Computed values

the reaction SiHCH₂CHCH₂* → CH₂CHCH₂* + SiH* on Ni-terminated δ-Ni₂Si(100) (axes b < a < c) was studied in optB88-vdW//rev-vdW-DF2 (remark: not checked against measurements), where its reaction energy for separately adsorbed reactants and products equals 0.07 eV.